At the rev-vdW-DF2 level, SiHCl3(ads) → SiHCl2(ads) + Cl(ads) on Si-terminated CoSi2(111), iPr-dad-precovered at 0.7 nm⁻² (1.49 nm² cell, iPr-dad: 1,4-diisopropyl-1,4-diazabutadiene) (remark: this method missed its lab check on clean surfaces' barriers; the clean surface's cell may differ in width) shows an energy of the transition state less that on the clean surface, both relative to the gas of -0.47 eV.
At the rev-vdW-DF2 level, HI* dissociation into H* and I* on CH2CHCH2-covered Mo(110) (CH2CHCH2 coverage 2.7 nm⁻²) (A = 1.12 nm²) (remark: this method missed its lab check on clean surfaces' barriers; the clean surface was searched harder than the layer; the clean surface's value is doubtful) shows an energy of the transition state less that on the clean surface, both relative to the gas of 0.41 eV.